Bi5SbS9, sheet / optB88-vdW / average electron effective mass: 0.16 m_0
HfPdSi (space group Pnma) / GGA-PBE (remark: without LO-TO splitting) / maximum zone-center phonon frequency (no LO-TO splitting): 349 cm^-1